Computed values

1. trigonal InCdBiCl₆ in No. 163: r2SCAN with spin–orbit coupling valence spin splitting 0.00 meV, valence spin splitting coefficient α 0.00 eV Å, conduction spin splitting 0.00 meV, conduction spin splitting coefficient α 0.00 eV Å
2. C6H11NO2 in P-1: r2SCAN with spin–orbit coupling valence spin splitting 0.00 meV, valence spin splitting coefficient α 0.00 eV Å, conduction spin splitting 0.00 meV, conduction spin splitting coefficient α 0.00 eV Å
3. trigonal Fe₃TiSi₂ in No. 164: r2SCAN with spin–orbit coupling valence spin splitting 0.00 meV, valence spin splitting coefficient α 0.00 eV Å, conduction spin splitting 0.00 meV, conduction spin splitting coefficient α 0.00 eV Å
4. Hg5CrO6 in C2/c: r2SCAN with spin–orbit coupling valence spin splitting 0.00 meV, valence spin splitting coefficient α 0.00 eV Å, conduction spin splitting 0.00 meV, conduction spin splitting coefficient α 0.00 eV Å
5. monoclinic K₂PtN₄O₈Cl₂ in No. 14: r2SCAN with spin–orbit coupling valence spin splitting 0.00 meV, valence spin splitting coefficient α 0.00 eV Å, conduction spin splitting 0.00 meV, conduction spin splitting coefficient α 0.00 eV Å
6. monoclinic AgY₂LiSe₄ in No. 10: r2SCAN with spin–orbit coupling valence spin splitting 0.00 meV, valence spin splitting coefficient α 0.00 eV Å, conduction spin splitting 0.00 meV, conduction spin splitting coefficient α 0.00 eV Å
7. K(F2)2(HF2) in C2/m: r2SCAN with spin–orbit coupling valence spin splitting 0.00 meV, valence spin splitting coefficient α 0.00 eV Å, conduction spin splitting 0.00 meV, conduction spin splitting coefficient α 0.00 eV Å
8. monoclinic TaPaNa₂N₄ in No. 10: r2SCAN with spin–orbit coupling valence spin splitting 0.00 meV, valence spin splitting coefficient α 0.00 eV Å, conduction spin splitting 0.00 meV, conduction spin splitting coefficient α 0.00 eV Å
9. monoclinic CeTl₃Cl₇ in No. 8: r2SCAN with spin–orbit coupling valence spin splitting 0.00 meV, conduction spin splitting 8 meV
10. trigonal AlBiTeO₆ in No. 149: r2SCAN with spin–orbit coupling valence spin splitting 1 meV, conduction spin splitting 840 meV
11. orthorhombic CuRbCsAs in No. 40: r2SCAN with spin–orbit coupling valence spin splitting 3 meV, valence spin splitting coefficient α 0.07 eV Å, conduction spin splitting 3 meV
12. orthorhombic ZnAg₂RbF₅ in No. 71: r2SCAN with spin–orbit coupling valence spin splitting 0.00 meV, valence spin splitting coefficient α 0.00 eV Å, conduction spin splitting 0.00 meV, conduction spin splitting coefficient α 0.00 eV Å